Simulation summary

- LiFePb2O6 (R3, no. 146), Pb_Fe^0, 40-atom supercell, referenced to the pure elements: HSE06 (remark: doubtful: it includes the strain energy of another functional's geometry) E_form 2.07 eV
- NiAg8 (I4/mmm, no. 139), H_i^0, 27-atom supercell, referenced to the pure elements: LDA (remark: doubtful: it includes the strain energy of another functional's geometry) E_form -0.34 eV
- ScPt5Pd2 (I4/mmm, no. 139), Pt_Pd^0, 32-atom supercell, referenced to the pure elements: PBEsol (remark: doubtful: it relaxed to a cell whose proportions differ from the given one's by over 8%) E_form 0.02 eV
- In4GaP3Sb2 (I-4m2, no. 119), V_Sb^0, 30-atom supercell, referenced to the pure elements: PET-MAD-S 1.6+D3(BJ) (machine-learned potential) E_form 1.30 eV
- TiMoMn4 (F-43m, no. 216), V_Ti^0, 24-atom supercell, referenced to the pure elements: r²SCAN E_form 3.67 eV
- TlGeSbBr6 (P312), neutral Cu interstitial, 27-atom cell, from the pure elements: PBEsol E_form 2.11 eV
- InAl5N5P (Cm, no. 8), P_N^0 (site 4 of 5), 36-atom supercell, referenced to the pure elements: HSE06 (remark: doubtful: it includes the strain energy of another functional's geometry) E_form 3.05 eV
- HfTi4NbN6 (P4mm), neutral Ti-on-Nb antisite, 48-atom cell, from the pure elements: r2SCAN+SOC (remark: doubtful: it includes the strain energy of another functional's geometry) E_form -1.69 eV